We ran HSE on a Ge atom (bonded to 2 Si at 2.39 to 2.62 Å and 2 Ge at 2.45 to 2.51 Å; 3.5 Å from the defect's centre; 2.4 Å into the Si0.5Ge0.5 from the interface) at a Ge vacancy (charge -2; 4.9 Å into the Si0.5Ge0.5 from the interface) in a stack of pseudomorphic Si0.5Ge0.5 on Si(001) (remark: one small model of the interface) and found that its IAO atomic charge of germanium in the electronic ground state is -0.12 e. We ran HSE on a Ge atom (bonded to 4 O at 1.74 to 1.76 Å; 5.4 Å into the amorphous GeO2 from the interface) in a stack of GeO2 film on the Ge(001) substrate (remark: one small model of the interface) and found that its IAO atomic charge of germanium in the electronic ground state is 1.66 e.